Compound & Space group & System & Method & Energy relative to the unstrained cell [meV/atom] & Mean in-plane stress, positive in tension [GPa] \\
\hline
Sc6S2OSe6 & Imm2 & under biaxial strain of -3.6% in the (001) plane, other dimensions fixed & DFT-r2SCAN & 12.00 & -1.817 \\